orthorhombic Ti2TaSi6 in C222 / WC / volume: 14.1 Å³/atom
trigonal CsK2Br3 in P-3m1 / GGA-PBEsol / volume: 38.7 Å³/atom
hexagonal W2GeC in P63/mmc / PET-OMat-S (machine-learned potential) / volume: 13.6 Å³/atom
rhombohedral InGaN2 in R3m / r²SCAN / volume: 13.5 Å³/atom
NbSbO5 in P4/n / r2SCAN+rVV10 / volume: 13.1 Å³/atom
antiperovskite Lu3AlC in Pm-3m / MS2 / volume: 20.5 Å³/atom
rhombohedral Ge2SeTe in R3m, (0001) biaxial strain, ε = +2% / rev-vdW-DF2 / volume: 27.3 Å³/atom
monoclinic Sn3O4 in P21/c, (100) biaxial strain, ε = +3.6% / optB86b-vdW / volume: 17.3 Å³/atom